Hf₂SSe₂Te (P2/m); r²SCAN; net magnetization: 0.00 μB/atom
Bi₂Co₃CuSnZr₃ (P3m1); r2SCAN+rVV10; atomic volume: 17.9 Å³ per atom